{"compound": "B2CuTi2", "space_group": "Cmmm", "method": "DFT-LDA", "density of states within about 0.2 eV of the Fermi level [states/eV per atom]": 0.425}
{"compound": "Fe2WZr", "space_group": "P4/mmm", "method": "HSE06 hybrid DFT", "density of states within about 0.2 eV of the Fermi level [states/eV per atom]": 0.572, "spin polarisation near the Fermi level [%]": -13.86, "largest spin moment on one atom [μB]": 2.917}
{"compound": "Au4LaPd2", "space_group": "I4/mmm", "system": "fixed SrPd2Au4 cell", "method": "HSE12", "density of states within about 0.2 eV of the Fermi level [states/eV per atom]": 0.325}
{"compound": "Sc3Pd2Ga3Si", "space_group": "P-62m", "method": "TM", "remark": "doubtful", "density of states within about 0.2 eV of the Fermi level [states/eV per atom]": 0.369}
{"compound": "Au3Cu2V", "space_group": "P4/mmm", "method": "HSE06 hybrid DFT", "remark": "not the ground state; doubtful", "density of states within about 0.2 eV of the Fermi level [states/eV per atom]": 0.445}
{"compound": "CaLiAs", "space_group": "I4/mmm", "method": "WC", "density of states within about 0.2 eV of the Fermi level [states/eV per atom]": 0.182}
{"compound": "La2RuAgC", "space_group": "P4/mmm", "method": "HSE06 hybrid DFT", "density of states within about 0.2 eV of the Fermi level [states/eV per atom]": 0.406}
{"compound": "IrZr5", "space_group": "Cmmm", "method": "r2SCAN meta-GGA", "density of states within about 0.2 eV of the Fermi level [states/eV per atom]": 1.363}
{"compound": "ordered Ta0.25Nb0.75Mo", "space_group": "Pmm2", "method": "GGA-PBEsol", "density of states within about 0.2 eV of the Fermi level [states/eV per atom]": 1.000, "shear modulus (Hill average) [GPa]": 37.58, "Young's modulus (Hill average) [GPa]": 106.8, "Poisson's ratio (Hill average)": 0.422, "longitudinal speed of sound in a polycrystal [km/s]": 5.136, "transverse speed of sound in a polycrystal [km/s]": 1.891}
{"compound": "CNbSe2Ta", "space_group": "C2/m", "method": "r²SCAN+D3(BJ)", "density of states within about 0.2 eV of the Fermi level [states/eV per atom]": 0.179}
{"compound": "Ni3Sr2", "space_group": "P-3m1", "method": "WC", "density of states within about 0.2 eV of the Fermi level [states/eV per atom]": 0.878}
{"compound": "AlMnTe", "space_group": "F-43m", "system": "fixed MnRhTe cell", "method": "HSE06 hybrid DFT", "density of states within about 0.2 eV of the Fermi level [states/eV per atom]": 0.514, "spin polarisation near the Fermi level [%]": -47.57, "largest spin moment on one atom [μB]": 4.166}
{"compound": "CaIrSn3", "space_group": "I4mm", "method": "HSE06 hybrid DFT", "density of states within about 0.2 eV of the Fermi level [states/eV per atom]": 0.306}
{"compound": "CoO2Pt delafossite", "system": "sheared by +1.5% between the [0001] and [11-20] axes", "method": "GGA-PBEsol", "density of states within about 0.2 eV of the Fermi level [states/eV per atom]": 0.177, "mean Fermi velocity [10⁵ m/s]": 6.257, "Drude plasma energy (mean over directions) [eV]": 4.585, "resistivity times mean free path, ρλ (mean over directions) [10⁻¹⁶ Ω m²]": 21.46, "energy relative to the unstrained cell [meV/atom]": 0.600, "shear stress [GPa]": 1.268}
{"compound": "AlCu6Mg", "space_group": "Fm-3m", "method": "r2SCAN meta-GGA", "density of states within about 0.2 eV of the Fermi level [states/eV per atom]": 0.289}
{"compound": "rock salt CTa", "system": "biaxial ε∥ = -1%, (110) plane", "method": "MS-PBEl", "density of states within about 0.2 eV of the Fermi level [states/eV per atom]": 0.298, "mean Fermi velocity [10⁵ m/s]": 9.890, "energy relative to the unstrained cell [meV/atom]": 4.527, "mean in-plane stress, positive in tension [GPa]": -6.774}
{"compound": "GaMg2", "space_group": "P-62m", "method": "rSCAN", "density of states within about 0.2 eV of the Fermi level [states/eV per atom]": 0.266}
{"compound": "DyIrSi3", "space_group": "I4mm", "experiment": "ordered moment 8.7 μB (for Dy, average moment, incommensurate modulated structure, 161Dy Mossbauer)", "method": "HSE12s", "density of states within about 0.2 eV of the Fermi level [states/eV per atom]": 0.216, "spin polarisation near the Fermi level [%]": 1.00, "largest spin moment on one atom [μB]": 5.050}
{"compound": "STa", "space_group": "Cm", "method": "HSE06 hybrid DFT", "density of states within about 0.2 eV of the Fermi level [states/eV per atom]": 0.116}
{"compound": "L12 TiIr3", "space_group": "Pm-3m", "method": "vdW-DF3-opt1", "density of states within about 0.2 eV of the Fermi level [states/eV per atom]": 0.702, "mean Fermi velocity [10⁵ m/s]": 4.835}
{"compound": "PtSSnTe3", "space_group": "P3m1", "method": "DFT-LDA", "density of states within about 0.2 eV of the Fermi level [states/eV per atom]": 0.514}
{"compound": "HfMo2Nb", "space_group": "P4/mmm", "method": "TPSS", "density of states within about 0.2 eV of the Fermi level [states/eV per atom]": 1.143, "mean Fermi velocity [10⁵ m/s]": 4.671}
{"compound": "Ni3V2", "space_group": "I4/mmm", "system": "fixed V2Pd3 cell", "method": "PBEsol+SOC", "density of states within about 0.2 eV of the Fermi level [states/eV per atom]": 1.327}
{"compound": "TaNb2W2Mo", "space_group": "Amm2", "method": "GGA-PBEsol", "density of states within about 0.2 eV of the Fermi level [states/eV per atom]": 0.622, "shear modulus (Hill average) [GPa]": 90.91, "Young's modulus (Hill average) [GPa]": 243.0, "Drude plasma energy (mean over directions) [eV]": 7.302, "resistivity times mean free path, ρλ (mean over directions) [10⁻¹⁶ Ω m²]": 7.394, "Poisson's ratio (Hill average)": 0.336}